Calculated properties

Crystal; Space group; Case; Theory; Volume [Å³/atom]
Ba2RuNbO6; P4/mmm; (001)-plane biaxial strain: +2%; SevenNet-l3i5 (machine-learned potential); 14.3